Simulation summary

[HSE06 on r2SCAN geometries] amorphous InZnO_x (In/Zn = 1/3), O atom (bonded to 2 In and 1 Zn at 2.00 to 2.12 Å), defect-free, quenched sample 3 (remark: such values missed their lab check; a learned potential made the glass): quadrupole coupling C_Q of ¹⁷O = 4.29 MHz
[LAK on r2SCAN geometries] amorphous In-Ga-Zn oxide (In:Ga:Zn = 2:1:1), O atom (bonded to 1 In, 1 Ga and 1 Zn; 3.50 Å from the defect) at interstitial H (charge +1; as a hydroxyl; nearest metals Zn at 2.4 Å, Ga at 2.5 Å, In at 2.6 Å, In at 2.7 Å and In at 2.7 Å) (remark: such values missed their lab check; a learned potential made the glass): quadrupole coupling C_Q of ¹⁷O = 2.70 MHz
[r²SCAN] a-In–Ga–Zn–O with cation ratio In:Ga:Zn = 4:1:1, O atom (bonded to 2 In, 1 Ga and 1 Zn; 2.79 Å from the defect) at an O vacancy holding one H (charge -1; as H on metal; the missing O was bonded to 4 In; nearest metals Ga at 1.7 Å, In at 1.7 Å, In at 1.8 Å, In at 3.2 Å and Zn at 3.6 Å) (remark: such values missed their lab check; a learned potential made the glass; it may ionize in a larger cell; metals trap two of the electrons, and in HSE06 such forms are almost never as stable as charge +1): quadrupole coupling C_Q of ¹⁷O = -1.48 MHz, field-gradient asymmetry η = 0.79
[r2SCAN with semicore states] low-density a-InGaZnO4 (ρ = 4.75 g/cm³), O atom (bonded to 1 In, 1 Ga and 1 Zn at 1.84 to 2.12 Å), defect-free, quenched sample 4 (remark: such values missed their lab check; a learned potential made the glass): quadrupole coupling C_Q of ¹⁷O = 4.38 MHz
[r2SCAN with semicore states] amorphous In-Ga-Zn oxide (In:Ga:Zn = 1:1:4), O atom (bonded to 1 In and 3 Zn at 1.99 to 2.37 Å), defect-free, quenched sample 4 (remark: such values missed their lab check; a learned potential made the glass): quadrupole coupling C_Q of ¹⁷O = -2.84 MHz
[LAK on r2SCAN geometries] a-In–Ga–Zn–O with cation ratio In:Ga:Zn = 4:2:3, O atom (bonded to 2 In and 2 Zn; 3.65 Å from the defect) at an O vacancy holding two H (charge +2; as one H on metal and a hydroxyl; the missing O was bonded to 2 In and 2 Ga; nearest metals Ga at 1.8 Å, Ga at 2.2 Å, In at 2.4 Å, In at 2.5 Å and Zn at 3.5 Å) (remark: such values missed their lab check; a learned potential made the glass): quadrupole coupling C_Q of ¹⁷O = -1.81 MHz
[r²SCAN] a-In–Ga–Zn–O with cation ratio In:Ga:Zn = 3:1:2, O atom (bonded to 1 In and 3 Zn; 3.78 Å from the defect) at interstitial H (charge -1; as H on metal; nearest metals Ga at 1.6 Å, In at 2.2 Å, Zn at 3.2 Å, Zn at 3.3 Å and Zn at 3.3 Å) (remark: such values missed their lab check; a learned potential made the glass; usually not the lowest form at this charge; the sign means little, as η is near 1): quadrupole coupling C_Q of ¹⁷O = 2.91 MHz, field-gradient asymmetry η = 0.94
[HSE06 on r2SCAN geometries] a-In–Ga–Zn–O with cation ratio In:Ga:Zn = 1:3:2, O atom (bonded to 1 In, 2 Ga and 1 Zn; 3.57 Å from the defect) at interstitial H (charge -1; as H on metal; nearest metals Zn at 1.6 Å, Ga at 2.2 Å, Zn at 2.7 Å, Ga at 2.9 Å and In at 3.0 Å) (remark: such values missed their lab check; a learned potential made the glass; usually not the lowest form at this charge): quadrupole coupling C_Q of ¹⁷O = -1.91 MHz
[LAK on r2SCAN geometries] a-In–Ga–Zn–O with cation ratio In:Ga:Zn = 2:2:1, O atom (bonded to 1 In, 1 Ga and 1 Zn; 2.09 Å from the defect) at interstitial H (charge -1; as a hydroxyl; nearest metals Ga at 2.7 Å, Zn at 2.7 Å, In at 2.9 Å, In at 2.9 Å and In at 3.1 Å) (remark: such values missed their lab check; a learned potential made the glass; metals trap two of the electrons, and in HSE06 such forms are almost never as stable as charge +1): quadrupole coupling C_Q of ¹⁷O = 4.40 MHz
[LAK on r2SCAN geometries] amorphous Ga-Zn oxide (Ga:Zn = 5:1), O atom (bonded to 3 Ga; 3.43 Å from the defect) at interstitial H (charge -1; as H on metal; nearest metals Ga at 1.6 Å, Ga at 2.4 Å, Ga at 2.9 Å, Ga at 3.0 Å and Zn at 3.1 Å) (remark: such values missed their lab check; a learned potential made the glass; usually not the lowest form at this charge): quadrupole coupling C_Q of ¹⁷O = 5.36 MHz
[HSE06 on r2SCAN geometries] amorphous InGaO_x (In/Ga = 1/2), O atom (bonded to 1 In and 2 Ga; 3.78 Å from the defect) at an O vacancy (charge +2; the missing O was bonded to 1 In and 2 Ga; nearest metals Ga at 1.8 Å, Ga at 2.2 Å, In at 2.7 Å, Ga at 3.5 Å and Ga at 3.5 Å) (remark: such values missed their lab check; a learned potential made the glass; includes a lasting rearrangement of the glass): quadrupole coupling C_Q of ¹⁷O = -4.89 MHz
[r²SCAN] amorphous InGaO_x (In/Ga = 2/1), O atom (neighbours Ga at 1.91 Å (which has 5 O), In at 2.23 Å (6 O), In at 2.47 Å (6 O), In at 2.50 Å (6 O), In at 2.52 Å (5 O); 2.79 Å from the defect) at interstitial H (charge -1; as H on metal; nearest metals In at 1.8 Å, In at 2.2 Å, Ga at 2.3 Å, In at 2.6 Å and Ga at 3.5 Å) (remark: such values missed their lab check; a learned potential made the glass; usually not the lowest form at this charge): quadrupole coupling C_Q of ¹⁷O = -3.24 MHz, field-gradient asymmetry η = 0.87
[r²SCAN] a-In–Ga–Zn–O with cation ratio In:Ga:Zn = 3:1:1, O atom (bonded to 2 In, 1 Ga and 1 Zn; 3.42 Å from the defect) at an O vacancy holding one H (charge +1; as H on metal; the missing O was bonded to 2 In and 2 Zn; nearest metals Zn at 1.8 Å, In at 2.2 Å, Zn at 2.6 Å, In at 3.1 Å and Ga at 3.1 Å) (remark: such values missed their lab check; a learned potential made the glass): quadrupole coupling C_Q of ¹⁷O = -2.43 MHz, field-gradient asymmetry η = 0.69
[HSE06 on r2SCAN geometries] amorphous InZnO_x (In/Zn = 1/1), O atom (bonded to 3 In and 1 Zn; to 2 In and 2 Zn without the defect; 3.47 Å from the defect) at an O vacancy (charge 0; the missing O was bonded to 2 In and 1 Zn; nearest metals In at 1.7 Å, Zn at 2.0 Å, In at 2.2 Å, In at 3.1 Å and Zn at 3.8 Å) (remark: such values missed their lab check; a learned potential made the glass): quadrupole coupling C_Q of ¹⁷O = -2.11 MHz
[LAK on r2SCAN geometries] a-In–Ga–Zn–O with cation ratio In:Ga:Zn = 2:1:3, O atom (bonded to 1 In and 3 Zn; 2.72 Å from the defect) at an O vacancy (charge 0; the missing O was bonded to 2 In and 2 Zn; nearest metals Zn at 1.6 Å, In at 1.7 Å, In at 2.4 Å, Zn at 2.4 Å and Zn at 3.7 Å) (remark: such values missed their lab check; a learned potential made the glass): quadrupole coupling C_Q of ¹⁷O = -2.09 MHz
[r²SCAN] amorphous GaZnO_x (Ga/Zn = 1/1), O atom (bonded to 2 Ga and 1 Zn; 3.99 Å from the defect) at interstitial H (charge -1; as a hydroxyl; nearest metals Ga at 2.4 Å, Ga at 2.5 Å, Zn at 2.5 Å, Ga at 2.7 Å and Ga at 2.9 Å) (remark: such values missed their lab check; a learned potential made the glass; metals trap two of the electrons, and in HSE06 such forms are almost never as stable as charge +1; includes a lasting rearrangement of the glass): quadrupole coupling C_Q of ¹⁷O = 5.66 MHz, field-gradient asymmetry η = 0.53